formula & space group & case & theory & result \\
\hline
Ge2Bi2Te5 & R3m, No. 160 & Mg substitutional on Bi (Mg(Bi)) (site 1 of 2), 25% Mg substitution & hybrid DFT (HSE06) & computed E_gap (HOMO-LUMO) 0.000 eV \\
In5AlAs2Sb4 & P1, No. 1 & - & TM & computed E_gap (HOMO-LUMO) 0.000 eV \\
tetragonal yttrium niobate & I4_1/a, No. 88 & Re substitutional on Nb (Re(Nb)), 1 of 8 replaced & hybrid DFT (HSE06) & computed E_gap (HOMO-LUMO) 2.506 eV; cell spin magnetic moment 2 Bohr magnetons; largest local magnetic moment (spin contribution) 0.993 Bohr magnetons \\
ordered GaAs0.8Sb0.2 & I-4, No. 82 & Pb substitutional on Ga (Pb(Ga)) (next to 4 As), 1 of 20 replaced & DFT-PBEsol & computed E_gap (HOMO-LUMO) 0.000 eV \\